[r2SCAN meta-GGA] clean Cu(111) + 9.1 Cl/nm², recoil ejection of Cl from the surface, primary knock-on atom Cl in the topmost position, 3 Cl–Cu bonds to the slab, directed along the normal toward vacuum, 0.66 nm² cell, 0 K: mean length of its Cl-Cu bonds to the surface (before the kick) = 2.38 Å, Bader charge of the kicked Cl (before the kick) = -0.48 e, mean Bader charge of the Cu bonded to it (before the kick) = 0.28 e